Computed values

bare Cu(111) versus hydroxylated hexagonal La2O3(0001), with 10.0 OH per nm², initial uptake of (cyclopentadienyl)tris(dimethylamido)hafnium with no inhibitor, precursor at 10 Pa; transition-state theory on r²SCAN+rVV10 (no better than guessing on published processes) (remark: this method missed its lab check on sticking probabilities; first steps on ideal surfaces, not a film's selectivity; the slab has a lower form; this approach missed its lab check on selectivity; uptake on Cu(111) may be too high); log10 of the uptake rate on Cu(111) over that on La2O3 (150 °C) 0.0; log10 of the uptake rate on Cu(111) over that on La2O3 (250 °C) -0.1; log10 of the uptake rate on Cu(111) over that on La2O3 (350 °C) 0.0